With hybrid DFT (HSE06), we obtain for tetragonal CuMg4Zn (100) (No. 97) (t_film = 13.1 Å) (remark: doubtful: it includes the strain energy of another functional's geometry) a surface formation energy of 0.96 J m-2. With hybrid DFT (HSE06), we obtain for rhombohedral HgS2SeZn2 (11-20) (No. 160) (t_film = 7.9 Å) a surface formation energy of 0.19 J m-2. Calculations on tetragonal Al2InZn2 (100) (No. 139) (t_film = 9.9 Å) with DFT (PBEsol) yield a surface formation energy of 0.98 J m-2. With DFT (r2SCAN), we obtain for orthorhombic PtRb2Te2 (100) (No. 71) (t_film = 4.0 Å) a surface formation energy of 0.50 J m-2. Calculations on tetragonal FS2SnSr (100) (No. 129) (t_film = 3.9 Å) with DFT (PBEsol) yield a surface formation energy of 0.48 J m-2. With DFT (PBEsol), we obtain for hexagonal KPZn (11-20) (No. 194) (t_film = 8.1 Å) a surface formation energy of 0.59 J m-2. Calculations on monoclinic ordered Mg0.2Cd0.6Hg0.2Te (010) (No. 8) (t_film = 9.2 Å) with rMS-RPBEl (remark: doubtful: it includes the strain energy of another functional's geometry) yield a surface formation energy of 0.14 J m-2. Calculations on tetragonal Br2Cl4Cs2Te (100) (No. 139) (t_film = 7.5 Å) with HISS (remark: doubtful: it includes the strain energy of another functional's geometry) yield a surface formation energy of 0.07 J m-2.